DFT results

Sr2TlSbO6 (#148), Ge substituting for Tl, sublattice concentration 1/4 by r2SCAN -> lattice constant a 5.799 Å, lattice constant c 14.09 Å, mean distance from the doped site to its 6 nearest neighbours 1.973 Å, change in volume per atom -2.582 %
Na3Ba3SbBi2 (#157), Lu substituting for Ba, sublattice concentration 1/9 by r2SCAN (remark: doubtful) -> lattice constant a 8.553 Å
MnFe2Co3Ni6 (#10), Mo substituting for Fe, sublattice concentration 1/4 by PBEsol -> lattice constant a 4.955 Å, lattice constant b 3.498 Å, lattice constant c 7.807 Å, mean distance from the doped site to its 12 nearest neighbours 2.492 Å, change in volume per atom 1.403 %
LaMnF5 (#15), Fe substituting for Mn, sublattice concentration 1/4 by HSE06 (remark: not the ground state) -> lattice constant a 9.485 Å, lattice constant b 6.975 Å, lattice constant c 8.048 Å, mean distance from the doped site to its 6 nearest neighbours 2.094 Å, change in volume per atom -0.693 %
B2 IrAl (Pm-3m), Ti substituting for Al, 1 in 16 by r2SCAN -> lattice constant a 3.001 Å, mean distance from the doped site to its 8 nearest neighbours 2.608 Å, change in volume per atom 0.770 %
LiH2OCl (#51), N substituting for O, sublattice concentration 1/8 by r2SCAN -> lattice constant a 5.760 Å, lattice constant b 3.798 Å, lattice constant c 5.137 Å, mean distance from the doped site to its 2 nearest neighbours 1.025 Å, change in volume per atom 0.630 %
MoAl4 (#8), Fe substituting for Al (site 2 of 7), sublattice concentration 1/24 by PBEsol -> lattice constant a 5.230 Å, lattice constant b 17.62 Å, lattice constant c 5.166 Å, mean distance from the doped site to its 13 nearest neighbours 2.860 Å, change in volume per atom -0.905 %
GeSi2 (#38) by r2SCAN -> lattice constant a 12.85 Å, lattice constant b 3.884 Å, lattice constant c 10.85 Å